Within PW6B95-D3(BJ)//ωB97X-D3(BJ), the gas-phase protolysis Ru(C2H5)Cp(CO)2 + N2H4 → Ru(NH2NH)(C2H5)(CO)2 + CpH (remark: the same calculation in ωB97M-V missed its lab check on transition metals' reaction enthalpies) is found to have a Δ<sub>r</sub>H(298 K) of 136.6 kJ/mol.
An ordered monolayer of the thiol C18H38S (R-SH → RS* + H*, R = octadecyl, H* on a surface anion) on bare wurtzite ZnO(10-10) (1-molecule cell, 2.98 molecules/nm²) was studied in rev-vdW-DF2, where its number of gauche torsions along the tails, N<sub>g</sub> equals 0 per cell, its ⟨N<sub>bonds</sub>⟩ (molecule–surface) equals 2 per molecule and its average length of the bonds between the molecule's sulfur and surface zinc equals 2.42 angstrom.
A Hf atom (in C6H15HfO3; bonded to 3 O, and to 2 O of the surface) of the adsorbed product of the step O-Hf(OiPr)3* + H2O → O-Hf(OH)(OiPr)2* + iPrOH (earlier: Hf(OiPr)4 monomer binds at O-H and loses OiPr as iPrOH) on hydroxylated α-cristobalite SiO<sub>2</sub>(101) (single silanols, 4.9 OH/nm²) (at a coverage of 0.61/nm²) was studied in r2SCAN on r2SCAN+rVV10 geometries (remark: the product may have lower forms), where its initial-state Bader charge of Hf (no core hole) equals 2.59 e, its Hf Bader charge (core-hole state, incl. hole charge) equals 2.74 e and its number of electrons gained by the adsorbate on core-hole formation from Bader analysis, which overestimates the charge transfer equals 0.28.
Within optB88-vdW//rev-vdW-DF2, CH<sub>3</sub>C(CH)CH on Al/Rh-terminated RhAl(110) (remark: the same calculation in rev-vdW-DF2 missed its lab check) is found to have a formation energy w.r.t. CH<sub>4</sub>(g) + H<sub>2</sub>(g) of 4.18 eV.
thermal ALD of Mo on Mo(110) from MoCl5, then B2H6 (doses: 10 Pa for 2 s then 100 Pa for 10 s, with 5 s purges) was studied in a mean-field microkinetic model on optB88-vdW//rev-vdW-DF2 (worse than guessing on published processes) (remark: this model missed its lab check; self-limited growth), where its net growth per cycle (GPC) of Mo at 300 °C equals 0.32 atoms/nm² and its net growth per cycle (GPC) of Mo at 400 °C equals 6.1 atoms/nm².
Cleavage fracture on a (0001) plane decorated with Si_Ru substitutional defects in Ru (P6<sub>3</sub>/mmc) (silicon sheet concentration 3.95/nm², equivalent to 1 in every 4 primitive planar cells, neutral supercell, split at an interlayer distance of 2.13 Å) was studied in DFT (r2SCAN) (remark: this method missed its lab check), where its change in relaxed cleavage energy per silicon atom (energy of segregation from the crystal to the cleaved surface, negative means embrittlement) equals -1.00 eV and its relaxed (W<sub>sep</sub> − W<sub>sep</sub>,pure)/W<sub>sep</sub>,pure equals -11.1 %.
Zn(C<sub>2</sub>H<sub>5</sub>)<sub>2</sub> + Al(CH<sub>3</sub>)<sub>3</sub> → Zn(C<sub>2</sub>H<sub>5</sub>)(CH<sub>3</sub>) + Al(C<sub>2</sub>H<sub>5</sub>)(CH<sub>3</sub>)<sub>2</sub> (gas-phase ligand exchange) was studied in ωB97M-V//ωB97X-D3(BJ) (remark: not checked against measurements), where its Δ<sub>r</sub>H(298 K) equals -3.6 kJ/mol, its ΔG of reaction at 100 °C and 1 bar equals -8.5 kJ/mol, its ΔG of reaction at 200 °C and 1 bar equals -9.9 kJ/mol, its ΔG of reaction at 300 °C and 1 bar equals -11.3 kJ/mol and its ΔG of reaction at 400 °C and 1 bar equals -12.7 kJ/mol.
Mn on In's site in bixbyite In2O3 (Ia-3) (in its lowest form at each charge) was studied in DFT (r2SCAN) (remark: the supercell may bias an open shell's anisotropy; not checked against measurements), where its formation energy shift per percent of tensile biaxial (001) strain, q = +1, at E<sub>F</sub> = E<sub>V</sub> equals 111 meV/%, its strain derivative of the defect formation energy for uniaxial stress along [110] (tensile strain positive), charge state +1, E<sub>F</sub> at the VBM, minimum over defect orientations equals 24 meV/% and its upper limit over orientations of the formation energy vs. tensile strain slope, uniaxial stress along [110], charge +1, Fermi energy at the valence band edge equals 52 meV/%.